First-principles data

Within PBEsol, the (11-20) face of La6RhCo2 (#162) (7.0 Å film) is found to have a work function of 2.5 eV.

Within WC, CsKV2N4 (#119) is found to have a volume of 18 Å³/atom.

Within HSE06, a (110)-cut slab of NiAu2Zn (about 8 Å thick, with Cu for the outermost Au) is found to have a density of states within about 0.2 eV of the Fermi level of 0.361 states/eV per atom.

Within LDA, the (100) face of Cu2SiSe3 (#36) (17.2 Å film) is found to have an ionization potential of 5.0 eV.

Zr3Ti3Ge2Si (#189) was studied in r2SCAN+SOC, where its density of states within about 0.2 eV of the Fermi level equals 0.562 states/eV per atom.

Within LDA, the point defect I_Br× in KIBr2 (#166) (28-atom cell, from the pure elements) (remark: doubtful: it includes the strain energy of another functional's geometry) is found to have a formation energy of 0.2 eV.

A two-dimensional crystal of Ti2Pt3Se10 (#12) (1 layer) was studied in rVV10, where its electron affinity equals 5.1 eV.

Ta4Pt4AlIn3 (#215) was studied in PBEsol, where its formation energy equals -0.4 eV/atom.

The (010) face of Ta5Co (#65) (13.3 Å film) was studied in r2SCAN, where its mean distance to the nearest neighbour equals 2.658 Å, its distance between the film's outermost nuclei equals 11.09 Å and its shortest distance between two atoms equals 2.514 Å.

Within r2SCAN-L, the point defect O_i× in HfPt8 (#139) (27-atom cell) is found to have a density of states within about 0.4 eV of the Fermi level of 0.883 states/eV per atom.

The point defect Mo_Ti in CaTi2O4 (#63) (1 in 12) was studied in r2SCAN+rVV10, where its density of states within about 0.4 eV of the Fermi level equals 0.284 states/eV per atom, its net spin moment of the cell equals 0.013 μB and its largest spin moment on one atom equals 1.045 μB.

The (010) surface of ZnSiO3 (Pnc2) (14.4 Å film) was studied in r2SCAN+D3(BJ)-ATM, where its calculated smallest direct gap equals 3.539 eV.

Within MGGAC, the point defect V_Ca× (next to 4 Ca and 12 Pt) in Ca3LaPt8 (#156) (36-atom cell) is found to have a density of states within about 0.4 eV of the Fermi level of 0.497 states/eV per atom.

The point defect Rh_Cu in BaCu2O2 (#141) (1 in 12) was studied in LDA, where its net spin moment of the cell equals 1.919 μB and its largest spin moment on one atom equals 1.127 μB.

IrSn3Pb (#39) was studied in r2SCAN, where its reflectance at 589 nm equals 61.49 %, its refractive index at 589 nm equals 3.199, its extinction coefficient at 589 nm equals 3.949, its refractive index at 193 nm equals 0.835 and its extinction coefficient at 193 nm equals 2.321.

Within PBEsol, Y2ZrP3 (#139) is found to have a lowest optical phonon at the zone centre (negative if imaginary) of 103.5 cm⁻¹.

The point defect Si_Al (site 4 of 6) in Al3AsSb2 (#6) (1 in 12) was studied in rSCAN (remark: doubtful: it includes the strain energy of another functional's geometry), where its substitution energy equals 1.9 eV.

Within PBEsol, the (0001) surface of Bi2Se3 (R-3c) (9.7 Å film) is found to have an ionization potential of 4.8 eV.

Within HSE06, the point defect V_Hf× (12-fold site) in Hf3Cu6Ga5 (#12) (28-atom cell) is found to have a density of states within about 0.4 eV of the Fermi level of 0.341 states/eV per atom.

Within r2SCAN, the point defect V_Fe× (8-fold site) in FeCoAl (#156) (36-atom cell, from the pure elements) is found to have a formation energy of 1.8 eV.

Within HSE06, Mg substituting for Be (site 2 of 2) in Be2SnSiAs4 (I-4) (1 in 10) is found to have a calculated widest gap near the Fermi level of 1.444 eV and a calculated gap between filled and empty levels of 1.444 eV.

The point defect O_i× in CaSn2Sb (#123) (32-atom cell) was studied in r2SCAN, where its largest shift of a host atom equals 0.419 Å.

Within MACE-MPA-0 (machine-learned potential), MgAuP (#156) is found to have a lowest optical phonon at the zone centre (negative if imaginary) of 46.77 cm⁻¹.

The point defect Fe_Zn in hexagonal zinc telluride (#186) (5.56% Fe) was studied in PBEsol+DMFT, where its largest lasting moment of a d shell in the paramagnet equals 3.848 μB and its largest instantaneous moment of a d shell equals 3.876 μB.

IrRuPt8Ni2Si8 (#6) was studied in HSE06 (remark: doubtful: it includes the strain energy of another functional's geometry), where its energy of mixing from RuPt4NiSi4 and IrPt4NiSi4 in the Amm2 structure equals -0.438 meV/atom.

A neutral Br vacancy (3-fold site) in RbTaSBr4 (C2) (28-atom cell, from the pure elements) was studied in HSE06+D3(BJ) (remark: doubtful: it includes the strain energy of another functional's geometry), where its formation energy equals 3.1 eV.

Within PBEsol, the (100) face of Ca2Ir2Ga (#71) (6.0 Å film) is found to have a surface energy of 1.4 J/m2.

Ti2PdN (R-3m) was studied in r2SCAN+D3(BJ), where its calculated band gap equals 0.0 eV.

Within r2SCAN, the point defect Co_Cu in AuCu I (1 in 16) is found to have a density of states within about 0.4 eV of the Fermi level of 0.304 states/eV per atom, a net spin moment of the cell of 2.056 μB and a largest spin moment on one atom of 2.139 μB.

Within r2SCAN+D3(BJ), InGaTe3 (#36) is found to have a median energy of the optical transitions of 3.586 eV.

The (001) face of Ca2GeS4 (#70) (11.3 Å film) was studied in r2SCAN, where its surface energy equals 0.4 J/m2.

Within BEEF-vdW, a two-dimensional crystal of lanthanum dibromide (#160) (2 layers) is found to have a density of states within about 0.2 eV of the Fermi level of 1.607 states/eV per atom.